Calculated properties

## FrPtO2 (space group Cmcm)
HSE06 hybrid DFT results
V/N: 26.4 Å³ per atom

## magnesium gallate (space group Cmcm, #63)
HSE06 hybrid DFT results
V/N: 9.4 Å³ per atom

## SnPt3Ge2 (space group P6/mmm, #191), in the unit cell of SnCo3Ge2
r2SCAN meta-GGA results
remark: without LO-TO splitting
ω_max(Γ): 370 cm⁻¹

## MgHfCoGa (space group F-43m)
SevenNet-l3i5 (machine-learned potential) results
bulk modulus B: 118 GPa

## RhAlCu4 (space group P4/mmm, #123)
r2SCAN+SOC results
calculated electronic band gap: 0.00 eV

## SnCN2 (space group P63/mmc)
PET-MAD-S 1.6 (machine-learned potential) results
V/N: 16.5 Å³ per atom

## In3AlAsP3 (space group Pmm2)
HSE06 hybrid DFT results
maximum phonon frequency at Γ (simulation cell): 406.4 cm⁻¹
In3AlP4–In3AlAs4 mixing energy (Pmm2 endmembers as reference): 4.047 meV atom⁻¹

## Ta4W (space group R-3m, #166), uniaxial strain ε = -3% along [11-20]
MACE-MPA-0 (machine-learned potential) results
lowest q = 0 optical phonon frequency ν_opt (minus sign if imaginary): 115.2 cm⁻¹

## Sc10CuAu (space group I4/mmm)
r2SCAN meta-GGA results
remark: without LO-TO splitting
ω_max(Γ): 226 cm⁻¹

## Ta2AgCu (space group P4mm, #99)
PET-MAD-S 1.6 (machine-learned potential) results
remark: without LO-TO splitting
ω_max(Γ): 180 cm⁻¹

## CsCdClBr2 (space group P2_1/m, #11)
DFT (PBEsol) results
lowest q = 0 optical phonon frequency ν_opt (minus sign if imaginary): 33.70 cm⁻¹
orientationally averaged electronic relative permittivity εr,∞: 3.392
long-wavelength refractive index n∞ averaged over polarisation directions: 1.842

## Al3As2Bi (space group Imm2, #44)
N12 results
average electron effective mass: 0.07 m0